Calculated properties

Within r²SCAN+rVV10 with PBEsol's Born charges and ε∞, perovskite-type SrTiO₃ in which lanthanum replaces 1 of the strontium atoms and aluminum replaces 1 of the titanium atoms in 4 formula units (lowest arrangement found, (001) film clamped to the lattice of SrRuO3, space group P1, pseudocubic axes a ≤ b, single domain at 0 K and fixed strain) (remark: this method missed its lab check; for one orientation of the dopants; the cell is polar, so this may be a frozen ferroelectric's response; r2SCAN+rVV10 missed a lab check of how strain shifts anatase's soft mode; omits the quantum motion that keeps real SrTiO3 non-polar) is found to have an induced polarization along the film normal at E = 1 MV/cm (softer bias polarity) of 4.92 μC/cm² and an energy density ∫E dP on charging to 1 MV/cm in the softer of the two out-of-plane directions of 2.46 J/cm³.
The band of the scissor of CH2 bonded to C and N (mixed with the antisymmetric deformation of CH3 bonded to N; the higher in wavenumber of 2 such; 2 modes per cell) at the reacting site after the step O-H* + Hf(NEtMe)4 → O-Hf(NEtMe)3* + HNEtMe on OH-terminated amorphous SiO₂ (4.1 OH nm⁻²) (1.5 nm² cell) was studied in rev-vdW-DF2 (remark: such values missed their lab check in r2SCAN+rVV10; one small patch, and a learned potential made the glass; the product may have lower forms), where its intensity-weighted band centre (harmonic) equals 1462 cm-1.
Within r²SCAN, an adsorbed Rh atom on Si-terminated RhSi(011) (MnP type) (ideal cut, lowest-energy termination) (remark: this method missed its lab check on pure metals' adatoms; may include the magnetism of the slab's underside; uses lower magnetic states in which it wasn't relaxed) is found to have a migration barrier parallel to [100] of 1.47 eV, a sum of formation and migration energies for diffusion along [100], stoichiometric composition at 300 °C of 2.88 eV, an activation energy for migration across [100] of 1.15 eV and an activation energy for diffusion perpendicular to [100] (formation + migration), stoichiometric crystal at 300 °C of 2.56 eV.
the gas-phase reaction Ti(CH3CH(CH3)O)4 → Ti(CH3CH(CH2)O)(CH3CH(CH3)O)2 + CH3CH(CH3)OH was studied in r²SCAN+rVV10//PBE0-D3(BJ) (remark: the same calculation in ωB97M-V missed its lab check on main-group barriers; the saddle lies below the separated products), where its activation enthalpy at 298 K (one step) equals 186.4 kJ mol⁻¹.
the gas-phase dissociation SiH3(tBu) → SiH2(tBu) + H was studied in B2GP-PLYP-D3(BJ)//ωB97X-D3(BJ) (remark: not checked against measurements), where its D_0 equals 3.85 eV.
A selenium substitutional on nitrogen in beta-Si₃N₄ (P6₃/m) (on the N site with 3 Si neighbours at a mean 1.73 Å, net spin 1 μB at charge 0 and 0 μB at charge -1) was studied in HSE06 + one-dimensional multiphonon theory (remark: one charge is never the lowest (negative U); from an extrapolated curve; other routes probably dominate; such values missed their lab check badly, and real capture can be far faster), where its σ_p (direct multiphonon, 300 K, q = -1) equals 2.5e-22 cm², its σ_p (direct multiphonon, 150 K, q = -1) equals 1e-22 cm², its σ_p (direct multiphonon, 450 K, q = -1) equals 1.4e-21 cm², its direct multiphonon hole capture coefficient at 300 K for the defect in charge state -1 equals 2.9e-15 cm³/s and its thermal activation energy of σ_p near 300 K, hole capture by the defect in charge state -1 equals 0.08 eV.
Within RPBE//rev-vdW-DF2, the reaction CH2C(C)C(C)CH2O* + O* → CH2C(C)C(C)CHO* + OH* on Ru(0001) is found to have a transition-state energy relative to the separately adsorbed reactants of 1.72 eV.
Within r²SCAN+rVV10//rev-vdW-DF2, the IrSi(0 0 1) surface (Pnma) (outer planes as cut: Si/Ir/Ir/Si at depths of 0.0/0.9/1.4/2.3 Å, axes: 5.6 × 3.3 × 6.3 Å) (remark: not checked against measurements) is found to have an E_surf of 2.65 J/m^2.
Within HSE06, tetragonal (P42/nmc) Hf₀.₅Zr₀.₅O₂:Sc with Sc at a cation-site fraction of 6.25% and compensating V_O at an O-site fraction of 1.56% (stress-free, one quasi-random Hf15Zr15Sc2O63 cell) (remark: the same calculation in r2SCAN+rVV10 missed its lab check; functionals disagree widely) is found to have an ε_r^S (static, mean) of 62.4, a minimum principal value of the static relative permittivity tensor at fixed strain of 19.4, a middle principal static relative permittivity at fixed strain of 66.9 and a maximum principal static dielectric constant, strain-clamped of 101.0.
Within PBE0-D3(BJ) on r²SCAN+rVV10 geometries, the reaction Si-H + HF → Si-F + H2 of one molecule with one Si-H bond in silicon (amorphous, hydrogenated, 10 at.% H, cell formula H₁₂Si₁₀₈) (at one 1.49 Å bond picked for a low transition state, with the attacked Si bonded to H at 1.49, H at 1.49, Si at 2.30 and Si at 2.30 Å, and the leaving H to Si at 1.49 Å, the 2nd of 2 such) (remark: not checked against measurements; a learned potential made the glass; some cells of the glass have a lower form) is found to have a reactant complex energy with respect to the isolated molecule and the empty glass of -0.33 eV.
In-doped wurtzite Ga₀.₇₅Sc₀.₂₅N with In on 8.33% of cation sites (stress-free, one quasi-random Ga32Sc12In4N48 cell, lowest unconstrained path found for polarization reversal in 48 formula units) was studied in r²SCAN+rVV10, where its V/N_cation at the transition state equals 25.10 Å³, its transition-state c/a ratio equals 1.593 and its calculated energy band gap (at the transition state) equals 2.31 eV.
Within LAK on r²SCAN geometries, an In atom (neighbours O at 2.04, 2.10, 2.12 and 2.23 Å; H at 1.77 Å; nearest metal Zn at 2.99 Å; 1.77 Å from the defect) at an O vacancy holding one H (charge +1; as H on metal; the missing O was bonded to 4 In; nearest metals In at 2.0 Å, In at 2.3 Å, In at 2.4 Å, In at 2.4 Å and In at 3.4 Å) in amorphous In-Ga-Zn oxide (In:Ga:Zn = 3:1:2) (remark: such values missed their lab check, which had only other elements; a learned potential made the glass; the structure isn't a minimum in HSE06; includes a lasting rearrangement of the glass) is found to have a ¹¹⁵In C_Q of -250 MHz and a quadrupole asymmetry parameter η of 0.70.
The band of the C-H stretch of CH bonded to three C (4 modes per cell) at the reacting site before the step C-H* + SiMe3(NMe2) → C-SiMe3* + HNMe2 on diamond(111), with one H on each top C atom (0.9 nm² cell) was studied in rev-vdW-DF2, where its intensity-weighted band centre (harmonic) equals 2844 cm-1.
the [MnO₄]⁻ anion in water (tetrahedral, singlet) was studied in ωB97M-V/SMD//B3LYP-D4 with no outer waters, where its net atomic charge of manganese from intrinsic atomic orbitals equals 1.51 e and its mean intrinsic atomic orbital (IAO) charge per oxo group equals -0.63 e.
Within LAK on r²SCAN geometries, an In atom (bonded to 5 O at 2.05 to 2.22 Å) in amorphous InGaZnO4 (cooled at 270 K/ps) (defect-free, quenched sample 8) (remark: such values missed their lab check, which had only other elements; a learned potential made the glass) is found to have a ¹¹⁵In C_Q of 269 MHz.
Within PBE0-D3(BJ)/SMD//B3LYP-D4 with no outer waters, the aqueous equilibrium [In(H2O)6]³⁺ + C6H12NO4⁻ ⇌ [In(C6H12NO4)(H2O)3]²⁺ + 3 H2O (ligand, in any protonation state: bicinate) (remark: the same calculation in ωB97M-V/SMD missed its lab check; the method's mean absolute error on like measurements is 8.8 log units) is found to have a log₁₀ K_bind (25 °C) of 21.7.
gaseous As(O)H2 (name: dihydridooxoarsenic) was studied in CCSD(T)//ωB97X-D3(BJ) (remark: not checked against measurements), where its IP_vert equals 9.93 eV, its adiabatic ionisation potential (AIP) equals 8.89 eV, its VEA equals 2.06 eV, its adiabatic electron affinity EA_ad equals 2.29 eV and its vertical electron detachment energy of the anion equals 2.41 eV.
Within scalar-relativistic MP2, an isolated system of one neutral beryllium atom and one neutral bromine atom (lowest electronic state found, relative to the separate atoms) (remark: not checked against measurements) is found to have an interaction energy ΔE_int at 0.35 Å of 856.1 eV, an interaction energy ΔE_int at 0.4 Å of 623.3 eV, an interaction energy ΔE_int at 0.45 Å of 455.3 eV, an interaction energy ΔE_int at 0.5 Å of 336.2 eV, an interaction energy ΔE_int at 0.6 Å of 192.8 eV and an interaction energy ΔE_int at 0.7 Å of 118.6 eV.
Within RPBE, Si substituting for W at the coincidence interface of tetragonal WSi2(110) with N-terminated TiN(111) (one antisite atom per 0.71 nm², matched at 4:9 surface cells, rotated by 0.2°, TiN strained by 1.2% and 0.4%) (remark: the same calculation in r2SCAN missed its lab check; an idealized interface, with no sites tried inside the TiN) is found to have an antisite-induced change in W_sep per atom, Rice–Wang thermodynamic model, antisite on the WSi₂ fracture surface (negative if embrittling) of -2.15 eV.
the product complex for the gas-phase ligand-exchange reaction VCl₄ + Al(CH₃)₃ → V(CH₃)Cl₃ + Al(CH₃)₂Cl (doublet) was studied in ωB97M-V//ωB97X-D3(BJ) (remark: not checked against measurements), where its ΔH_298 with respect to the isolated reactants equals -122.9 kJ mol⁻¹.
Within HSE06, an O vacancy (charge +1; the missing O was bonded to 2 Ga and 1 Zn; nearest metals Ga at 1.6 Å, Ga at 1.9 Å, Zn at 2.2 Å, Zn at 3.0 Å and Zn at 3.4 Å) in amorphous Ga-Zn mixed oxide with a molar Ga-to-Zn ratio of 1:5 (remark: not checked against measurements; a learned potential made the glass; the structure isn't a minimum in HSE06) is found to have an energy relative to the average of the states with one more and one fewer electron (positive means this form is never stable) of 1.54 eV.
the gas-phase reaction SnCl2(NH3) → SnCl2 + NH3 was studied in a collision-limit estimate on r²SCAN-D4//PBE0-D3(BJ) (remark: not checked against measurements), where its maximum possible log10 k∞ at 200 °C, k∞ in s⁻¹ equals 6.8, its maximum possible log10 k∞ at 300 °C, k∞ in s⁻¹ equals 8.5 and its maximum possible log10 k∞ at 400 °C, k∞ in s⁻¹ equals 9.7.
A vacancy of O next to interstitial H in HfZrO4 (Pc) (polar orthorhombic phase, Hf and Zr in alternate (001) planes, charge -2, spin 1/2, on the O site with 1 Hf and 2 Zr at a mean 2.11 Å, about C1 symmetry, nucleus: Hf with 7 O at 2.02 to 2.28 Å, 3.39 Å from the atom with the most spin) was studied in DD-PBE0 on HSE06 geometries, where its net unpaired spin inside the atomic Voronoi polyhedron equals -0.013 electrons.
Within HSE06, iron at an interstitial site in α-Al₂O₃ (R3̄c) (charge +3, spin 1/2, about Ci symmetry, nucleus: Al with 6 O at 1.80 to 1.97 Å and 1 Fe at 2.27 Å, 2.27 Å from the atom with the most spin, mean of 2 alike) is found to have a quadrupole coupling constant C_Q(²⁷Al) of -1.57 MHz, a η of 0.06 and a net unpaired spin inside the atomic Voronoi polyhedron of -0.001 electrons.